DFT results

r2SCAN+rVV10 gives the reaction nPrCOOH → C4H7O2* + H* (by C-H scission; nPrCOOH = butanoic acid) on bare Cu(111) surface (0.88 nm² supercell) a d_TS(C–H) of the bond cleaved in the reaction of 1.73 Å and a lower bound on the imaginary frequency along the reaction coordinate at the transition state of 955 cm⁻¹.
r2SCAN+rVV10 predicts that the reaction NMe3 → C3H8N* + H* (by C-H scission; NMe3 = trimethylamine) on bare Ru(0001) surface (1.01 nm² supercell) has a d_TS(C–H) of the bond cleaved in the reaction of 1.51 Å, a lower bound on the imaginary frequency along the reaction coordinate at the transition state of 1020 cm⁻¹ and a zero-point energy difference between the transition state and the separated reactants of -0.13 eV.
r2SCAN+rVV10 predicts that the reaction BuPO3H2 → C4H10O3P* + H* (by C-H scission; BuPO3H2 = butylphosphonic acid) on bare W(110) surface (1.13 nm² supercell) has a d_TS(C–H) of the bond cleaved in the reaction of 1.37 Å and a lower bound on the imaginary frequency along the reaction coordinate at the transition state of 904 cm⁻¹.